Formula; Space group; System; Theory; Result
RbCaSbBr6; P312, trigonal; -; PBEsol; "elastic stiffness c33 8.85 GPa; elastic stiffness c44 5.02 GPa; Voigt-Reuss-Hill Poisson ratio ν_VRH 0.335; aggregate compressional wave velocity V_P 2.149 km s⁻¹; polycrystalline shear wave velocity 1.070 km s⁻¹; Debye temperature (elastic) 105.9 K"
RbLi2YCl6; R-3; -; PBEsol; "elastic stiffness c33 24.37 GPa; elastic stiffness c44 5.53 GPa; Voigt-Reuss-Hill Poisson ratio ν_VRH 0.282; aggregate compressional wave velocity V_P 3.374 km s⁻¹; polycrystalline shear wave velocity 1.859 km s⁻¹; Debye temperature (elastic) 202.3 K"
KCuH3; I4/mmm, tetragonal; using the KAuH3 cell parameters; PBEsol; "elastic stiffness c33 23.13 GPa; elastic stiffness c44 15.42 GPa; Voigt-Reuss-Hill Poisson ratio ν_VRH 0.068; aggregate compressional wave velocity V_P 2.764 km s⁻¹; polycrystalline shear wave velocity 1.882 km s⁻¹; Debye temperature (elastic) 257.0 K"
Zr6N6TeS2; P-31m, trigonal; -; PBEsol; "elastic stiffness c33 254.1 GPa; elastic stiffness c44 94.47 GPa; Voigt-Reuss-Hill Poisson ratio ν_VRH 0.285; aggregate compressional wave velocity V_P 6.630 km s⁻¹; polycrystalline shear wave velocity 3.636 km s⁻¹; Debye temperature (elastic) 489.2 K"
PdNi2InSb; P3m1, trigonal; -; PBEsol; "elastic stiffness c33 237.1 GPa; elastic stiffness c44 51.55 GPa; Voigt-Reuss-Hill Poisson ratio ν_VRH 0.339; aggregate compressional wave velocity V_P 4.685 km s⁻¹; polycrystalline shear wave velocity 2.312 km s⁻¹; Debye temperature (elastic) 306.0 K"
Ta3CrW2C3; P3m1, trigonal; -; r2SCAN; "elastic stiffness c33 512.1 GPa; elastic stiffness c44 137.1 GPa; Voigt-Reuss-Hill Poisson ratio ν_VRH 0.272; aggregate compressional wave velocity V_P 5.814 km s⁻¹; polycrystalline shear wave velocity 3.255 km s⁻¹; Debye temperature (elastic) 462.6 K"
TaNi2Al5; I4/mmm, tetragonal; -; r2SCAN; "elastic stiffness c33 245.7 GPa; elastic stiffness c44 116.8 GPa; Voigt-Reuss-Hill Poisson ratio ν_VRH 0.238; aggregate compressional wave velocity V_P 6.590 km s⁻¹; polycrystalline shear wave velocity 3.862 km s⁻¹; Debye temperature (elastic) 532.5 K"
W2RuPt9; P4/mmm, tetragonal; -; PBEsol; "elastic stiffness c33 401.2 GPa; elastic stiffness c44 141.3 GPa; Voigt-Reuss-Hill Poisson ratio ν_VRH 0.335; aggregate compressional wave velocity V_P 4.664 km s⁻¹; polycrystalline shear wave velocity 2.324 km s⁻¹; Debye temperature (elastic) 315.2 K"
RuGe2; I4/mcm, tetragonal; -; r2SCAN; "elastic stiffness c33 294.5 GPa; elastic stiffness c44 76.29 GPa; Voigt-Reuss-Hill Poisson ratio ν_VRH 0.296; aggregate compressional wave velocity V_P 5.576 km s⁻¹; polycrystalline shear wave velocity 3.003 km s⁻¹; Debye temperature (elastic) 400.2 K"
Ru6CoSi7; P4/mmm, tetragonal; -; HSE06; "elastic stiffness c33 564.1 GPa; elastic stiffness c44 49.82 GPa; Voigt-Reuss-Hill Poisson ratio ν_VRH 0.353; aggregate compressional wave velocity V_P 6.916 km s⁻¹; polycrystalline shear wave velocity 3.297 km s⁻¹; Debye temperature (elastic) 483.0 K"
KInSe2; R-3m, rhombohedral; using the AgInSe2 cell parameters; HSE06; "elastic stiffness c33 107.3 GPa; elastic stiffness c44 51.35 GPa; Voigt-Reuss-Hill Poisson ratio ν_VRH 0.339; aggregate compressional wave velocity V_P 4.830 km s⁻¹; polycrystalline shear wave velocity 2.385 km s⁻¹; Debye temperature (elastic) 281.6 K"
XeBr4; I4/m, tetragonal; at 4 gigapascals; r2SCAN+D3(BJ); "elastic stiffness c33 53.88 GPa; elastic stiffness c44 4.45 GPa; Voigt-Reuss-Hill Poisson ratio ν_VRH 0.303"